Computed values

compound	symmetry	case	functional	result
Mg2Pd3Au3	Pmm2	1 + 1 superlattice	PBEsol	E_form -0.47 eV per atom
ScHf2P	No. 63	-	PBEsol	D(E) averaged from about 0.4 eV below to about 0.4 eV above E_F 0.811 states/eV per atom